First-principles data

formula  system  functional  remark  result
loss of one H from AlH2(N(CH3)2)* to form AlH(N(CH3)2)* and H* on mixed Al/Sc-terminated Al3Sc(111)  -  harmonic transition-state theory on optB88-vdW//rev-vdW-DF2  the same calculation in rev-vdW-DF2 missed its lab check on barriers  log10 of the forward rate constant in s⁻¹ (200 °C) 10.2; log10 of the forward rate constant in s⁻¹ (300 °C) 10.8; log10 of the forward rate constant in s⁻¹ (400 °C) 11.3; log10 of the backward rate constant in s⁻¹ (300 °C, per site at unit coverages) 9.1; log10 of the reaction probability per collision from the gas (300 °C) 0.0
SiClCH3(ads) → CH3(ads) + SiCl(ads) on TaSi2(10-12) with Si termination  -  harmonic transition-state theory on optB88-vdW//rev-vdW-DF2  the same calculation in rev-vdW-DF2 missed its lab check on barriers; a lower path, on which other bonds change too, may exist  log10 of the forward rate constant in s⁻¹ (200 °C) -1.1; log10 of the forward rate constant in s⁻¹ (300 °C) 1.4; log10 of the forward rate constant in s⁻¹ (400 °C) 3.1; log10 of the backward rate constant in s⁻¹ (300 °C, per site at unit coverages) 0.0
splitting of CH3C(C)CO* into co-products CH3CC* and CO* on the (0001) face of ruthenium  -  harmonic transition-state theory on rev-vdW-DF2  this method missed its lab check on barriers  log10 of the forward rate constant in s⁻¹ (200 °C) 5.6; log10 of the forward rate constant in s⁻¹ (300 °C) 7.1; log10 of the forward rate constant in s⁻¹ (400 °C) 8.1; log10 of the backward rate constant in s⁻¹ (300 °C, per site at unit coverages) 0.8
Langmuir–Hinshelwood reaction of TaNF4* with H* yielding TaNF3* and HF* on N-terminated epsilon-TaN(10-11)  -  harmonic transition-state theory on rev-vdW-DF2  this method missed its lab check on barriers; a lower path, on which other bonds change too, may exist; a much lower path may exist; a reactant or product has no intact minimum  log10 of the forward rate constant in s⁻¹ (200 °C, per site at unit coverages) -12.6; log10 of the forward rate constant in s⁻¹ (300 °C, per site at unit coverages) -8.1; log10 of the forward rate constant in s⁻¹ (400 °C, per site at unit coverages) -4.8
surface step Al(CH3)3I* + TiI3* → Al(CH3)2I* + Ti(CH3)I3* on the aluminum-terminated (110) face of Al3Ti  -  harmonic transition-state theory on RPBE//rev-vdW-DF2  only an estimate, as no saddle converged  log10 of the forward rate constant in s⁻¹ (200 °C, per site at unit coverages) 4.4; log10 of the forward rate constant in s⁻¹ (300 °C, per site at unit coverages) 5.8; log10 of the forward rate constant in s⁻¹ (400 °C, per site at unit coverages) 6.8
the reaction CH3NH* → CH3N* + H* on Al/Rh-terminated RhAl(110)  -  harmonic transition-state theory on rev-vdW-DF2  this method missed its lab check on barriers  log10 of the forward rate constant in s⁻¹ (200 °C) 6.3; log10 of the forward rate constant in s⁻¹ (300 °C) 7.6; log10 of the forward rate constant in s⁻¹ (400 °C) 8.5; log10 of the backward rate constant in s⁻¹ (300 °C, per site at unit coverages) 3.9
C2H4* → 2 CH2* on the Si-terminated PtSi(011) surface (b < a < c)  -  harmonic transition-state theory on r2SCAN+rVV10//rev-vdW-DF2  the same calculation in rev-vdW-DF2 missed its lab check on barriers  log10 of the forward rate constant in s⁻¹ (200 °C) -9.8; log10 of the forward rate constant in s⁻¹ (300 °C) -5.5; log10 of the forward rate constant in s⁻¹ (400 °C) -2.5; log10 of the backward rate constant in s⁻¹ (300 °C, per site at unit coverages) 5.6; log10 of the reaction probability per collision from the gas (300 °C) -4.4
reaction Ti(cyclo[CCHCHCHCHCH])(C6H6)* → Ti(C6H6)* + cyclo[CCHCHCHCHCH]* on Si-terminated C49-TiSi2(021) (axes a < c < b)  -  harmonic transition-state theory on optB88-vdW//rev-vdW-DF2  the same calculation in rev-vdW-DF2 missed its lab check on barriers  log10 of the forward rate constant in s⁻¹ (200 °C) 8.5; log10 of the forward rate constant in s⁻¹ (300 °C) 9.4; log10 of the forward rate constant in s⁻¹ (400 °C) 10.0; log10 of the backward rate constant in s⁻¹ (300 °C, per site at unit coverages) -0.1
reaction Ni(iPr-amd)* + H* → Ni* + HiPr-amd* on Ni-terminated δ-Ni2Si(100) (axes b < a < c)  HiPr-amd: N,N'-diisopropylacetamidine, iPr-amd: N,N'-diisopropylacetamidinate  harmonic transition-state theory on optB88-vdW//rev-vdW-DF2  the same calculation in rev-vdW-DF2 missed its lab check on barriers; the saddle is only one stage's, and another may be higher; DFT didn't follow the whole path  log10 of the forward rate constant in s⁻¹ (200 °C, per site at unit coverages) 2.2; log10 of the forward rate constant in s⁻¹ (300 °C, per site at unit coverages) 4.3; log10 of the forward rate constant in s⁻¹ (400 °C, per site at unit coverages) 5.7; log10 of the backward rate constant in s⁻¹ (300 °C, per site at unit coverages) 5.2
elementary step c-(C(CH)CCHCHCH)* → CHCCHCHCHC* on the silicon-terminated IrSi(011) surface (cell with b < a < c)  -  harmonic transition-state theory on r2SCAN+rVV10//rev-vdW-DF2  the same calculation in rev-vdW-DF2 missed its lab check on barriers; a much lower path may exist  log10 of the forward rate constant in s⁻¹ (200 °C) -4.3; log10 of the forward rate constant in s⁻¹ (300 °C) -1.4; log10 of the forward rate constant in s⁻¹ (400 °C) 0.6; log10 of the backward rate constant in s⁻¹ (300 °C) 6.1
the reaction MoO2(acac)2* → MoO2(CH3C(O)CC(CH3)O)(acac)* + H* on Mo(110) precovered with 11.4 Si per nm²  1.75 nm² cell, acac: acetylacetonate  harmonic transition-state theory on RPBE//rev-vdW-DF2  the barrier may be too high, as the path starts above the reactants' lowest state; may be too fast, as any rise to the separated fragments isn't counted  log10 of the forward rate constant in s⁻¹ (200 °C) -25.5; log10 of the forward rate constant in s⁻¹ (300 °C) -19.6; log10 of the forward rate constant in s⁻¹ (400 °C) -15.5; log10 of the reaction probability per collision from the gas (300 °C) -25.5
the reaction Rh(cod)(Cp)* + O* → Rh(cyclo[CCHCHCHCH])(cod)* + OH* on Rh(211)  cod: 1,5-cyclooctadiene  harmonic transition-state theory on rev-vdW-DF2  this method missed its lab check on barriers  log10 of the forward rate constant in s⁻¹ (200 °C, per site at unit coverages) 2.5; log10 of the forward rate constant in s⁻¹ (300 °C, per site at unit coverages) 4.5; log10 of the forward rate constant in s⁻¹ (400 °C, per site at unit coverages) 5.8; log10 of the backward rate constant in s⁻¹ (300 °C, per site at unit coverages) -6.6
the reaction CuCl* + BH2* → Cu* + BH2Cl* on Cu(111)  -  harmonic transition-state theory on rev-vdW-DF2  this method missed its lab check on barriers; the saddle is only one stage's, and another may be higher; DFT didn't follow the whole path  log10 of the forward rate constant in s⁻¹ (200 °C, per site at unit coverages) 11.1; log10 of the forward rate constant in s⁻¹ (300 °C, per site at unit coverages) 11.3; log10 of the forward rate constant in s⁻¹ (400 °C, per site at unit coverages) 11.5; log10 of the backward rate constant in s⁻¹ (300 °C, per site at unit coverages) 11.7
reaction cyclo[CH(SiCl2)CHCHCHCH]* → cyclo[CH(SiCl)CHCHCHCH]* + Cl* on Si-terminated ZrSi2(021) (axes c < a < b)  -  harmonic transition-state theory on rev-vdW-DF2  this method missed its lab check on barriers  log10 of the forward rate constant in s⁻¹ (200 °C) 6.8; log10 of the forward rate constant in s⁻¹ (300 °C) 8.1; log10 of the forward rate constant in s⁻¹ (400 °C) 9.0; log10 of the backward rate constant in s⁻¹ (300 °C, per site at unit coverages) 3.2
CH2CHC* + O* -> CHCHC* + OH* on Ir (211)  -  harmonic transition-state theory on RPBE//rev-vdW-DF2  -  log10 of the forward rate constant in s⁻¹ (200 °C, per site at unit coverages) -2.6; log10 of the forward rate constant in s⁻¹ (300 °C, per site at unit coverages) 0.2; log10 of the forward rate constant in s⁻¹ (400 °C, per site at unit coverages) 2.2; log10 of the backward rate constant in s⁻¹ (300 °C, per site at unit coverages) -2.5
CH2NH(a) → CH2(a) + NH(a), CoSi(100), Co/Si termination  -  harmonic transition-state theory on rev-vdW-DF2  this method missed its lab check on barriers  log10 of the forward rate constant in s⁻¹ (200 °C) -0.9; log10 of the forward rate constant in s⁻¹ (300 °C) 1.6; log10 of the forward rate constant in s⁻¹ (400 °C) 3.4; log10 of the backward rate constant in s⁻¹ (300 °C, per site at unit coverages) 3.4; log10 of the reaction probability per collision from the gas (300 °C) -0.1
CH2* → CH* + H* on the Al-terminated Al3Ta(110) surface  -  harmonic transition-state theory on optB88-vdW//rev-vdW-DF2  the same calculation in rev-vdW-DF2 missed its lab check on barriers  log10 of the forward rate constant in s⁻¹ (200 °C) 4.3; log10 of the forward rate constant in s⁻¹ (300 °C) 5.9; log10 of the forward rate constant in s⁻¹ (400 °C) 7.0; log10 of the backward rate constant in s⁻¹ (300 °C, per site at unit coverages) 10.5
the reaction CHNCH* → HCN* + CH* on Al/Co-terminated CoAl(110)  -  harmonic transition-state theory on rev-vdW-DF2  this method missed its lab check on barriers  log10 of the forward rate constant in s⁻¹ (200 °C) 8.8; log10 of the forward rate constant in s⁻¹ (300 °C) 9.7; log10 of the forward rate constant in s⁻¹ (400 °C) 10.3; log10 of the backward rate constant in s⁻¹ (300 °C, per site at unit coverages) -2.8
Ru(CH3C(CH2)CH3)F4* dissociation to RuF4* and CH3C(CH2)CH3* on Al-terminated RuAl(100)  -  harmonic transition-state theory on rev-vdW-DF2  this method missed its lab check on barriers; only an estimate, as no saddle converged  log10 of the forward rate constant in s⁻¹ (200 °C) 4.6; log10 of the forward rate constant in s⁻¹ (300 °C) 6.3; log10 of the forward rate constant in s⁻¹ (400 °C) 7.5; log10 of the backward rate constant in s⁻¹ (300 °C, per site at unit coverages) 9.3
surface reaction SiF3CH3* → SiF2CH3* + F* on the Si-terminated MnP-type RhSi(011) surface (axes b < a < c)  -  harmonic transition-state theory on r2SCAN+rVV10//rev-vdW-DF2  the same calculation in rev-vdW-DF2 missed its lab check on barriers  log10 of the forward rate constant in s⁻¹ (200 °C) 4.1; log10 of the forward rate constant in s⁻¹ (300 °C) 5.4; log10 of the forward rate constant in s⁻¹ (400 °C) 6.4; log10 of the backward rate constant in s⁻¹ (300 °C, per site at unit coverages) -0.8; log10 of the reaction probability per collision from the gas (300 °C) -6.9
the reaction HCOO* → CO2* + H* on W(110)  -  harmonic transition-state theory on rev-vdW-DF2  this method missed its lab check on barriers  log10 of the forward rate constant in s⁻¹ (200 °C) 8.1; log10 of the forward rate constant in s⁻¹ (300 °C) 9.1; log10 of the forward rate constant in s⁻¹ (400 °C) 9.8; log10 of the backward rate constant in s⁻¹ (300 °C, per site at unit coverages) 6.2
reaction Sc(Cp)* → Sc* + (Cp)* on Sc/Si-terminated ScSi(010) (axes c < a < b)  -  harmonic transition-state theory on r2SCAN+rVV10//rev-vdW-DF2  the same calculation in rev-vdW-DF2 missed its lab check on barriers; the program warned about an electronic state; DFT didn't follow the whole path  log10 of the forward rate constant in s⁻¹ (200 °C) -2.5; log10 of the forward rate constant in s⁻¹ (300 °C) 0.2; log10 of the forward rate constant in s⁻¹ (400 °C) 2.1; log10 of the backward rate constant in s⁻¹ (300 °C, per site at unit coverages) 8.9
reaction MoCl* → Mo* + Cl* on Mo/Si-terminated tetragonal MoSi2(110)  -  harmonic transition-state theory on r2SCAN+rVV10//rev-vdW-DF2  the same calculation in rev-vdW-DF2 missed its lab check on barriers  log10 of the forward rate constant in s⁻¹ (200 °C) 2.2; log10 of the forward rate constant in s⁻¹ (300 °C) 4.0; log10 of the forward rate constant in s⁻¹ (400 °C) 5.2; log10 of the backward rate constant in s⁻¹ (300 °C, per site at unit coverages) 11.2
C–C bond cleavage in star-shaped C4* to give CCC* + C* on the Si-terminated CoSi2(111) surface  star-C4: three bare carbon atoms around a fourth  harmonic transition-state theory on r2SCAN+rVV10//rev-vdW-DF2  the same calculation in rev-vdW-DF2 missed its lab check on barriers; the surface itself rearranges  log10 of the forward rate constant in s⁻¹ (200 °C) -1.0; log10 of the forward rate constant in s⁻¹ (300 °C) 1.5; log10 of the forward rate constant in s⁻¹ (400 °C) 3.3